First-principles data

crystal  system  functional  remark  Hf 4f7/2 chemical shift referenced to the substrate's own Hf 4f7/2 line [eV]
amorphous HfO2 with 6.7 F per nm²  surface Hf atom (bonded to 5 O and F, and to N of the adsorbate; 3.3 Å below the adsorbate-free surface's top heavy atom) beside intact adsorbed SiMe3(NMe2), coverage 0.84 per nm²  PBEsol ΔSCF on r2SCAN+rVV10 geometries  its lab check passed, but had no case like this; one small patch, and a learned potential made the glass; the surface is metastable, as it has a lower form; less sure for a transition metal in a compound  0.59